{"compound": "free-standing α-Al2O3(11-20) slab (corundum, R-3c) with 10 cation layers", "system": "indices based on a 4.8 × 4.8 × 13.0 Å unit cell, bare surfaces", "method": "r2SCAN+rVV10", "remark": "not checked against measurements", "surface stress fxx (x along the 5.12 Å cell edge, tensile > 0) [N/m]": 0.41, "surface stress component perpendicular to the 5.12 Å axis (positive in tension) [N/m]": 3.22, "surface shear stress magnitude along the 5.12 Å cell vector [N/m]": 1.26}
{"compound": "6-cation-layer brookite TiO2(210) slab in vacuum", "system": "indices based on a 9.2 × 5.4 × 5.1 Å unit cell, bare surfaces", "method": "r2SCAN+rVV10", "remark": "not checked against measurements", "surface stress fxx (x along the 5.12 Å cell edge, tensile > 0) [N/m]": -2.84, "surface stress component perpendicular to the 5.12 Å axis (positive in tension) [N/m]": 0.13, "surface shear stress magnitude along the 5.12 Å cell vector [N/m]": 0.00}